Simulation summary

crystal; space group; theory; reflectance (450 nm) [%]; reflectance (550 nm) [%]; reflectance (633 nm) [%]; reflectance (650 nm) [%]
Mg2Ag5Ga4; Immm; r²SCAN; 68; 68; 67; 67
Co2FeAl; P4/mmm; r²SCAN; 52; 60; 55; 53
Ca3Pd2Ga4; C2/m; r²SCAN; 60; 62; 62; 62
Ba3Pd4Ag2; C2/m; r²SCAN; 42; 41; 42; 43
GdRu2SiC; Cmcm; r²SCAN; 47; 48; 50; 50
Sr2Mg4AlSn3; P-4m2; r²SCAN; 54; 50; 42; 42
Y2Pd2Cu3; C2/m; r²SCAN; 49; 51; 62; 63
SrYZn4; P6/mmm; r²SCAN; 46; 43; 57; 58
Bi2In2Se5; P-3m1; r2SCAN+rVV10; 48; 48; 49; 48
LaZn2Si2; P4/mmm; r²SCAN; 58; 58; 56; 56
WBe12; I4/mmm; r²SCAN; 41; 44; 59; 60
CoAl3; P63/mmc; r²SCAN; 48; 49; 50; 51